DFT results

AgZnInTe3 (space group I-42d) by hybrid DFT (HSE06) → calculated smallest direct gap 1.23 eV, calculated band gap with SOC 0.96 eV, ρ_calc 5.73 g/cc, energy above the lowest-energy combination of other phases 10 meV atom⁻¹
La2Mo2C3 (space group C2/m) by DFT (r2SCAN) → magnetization M 0.00 Bohr magnetons per atom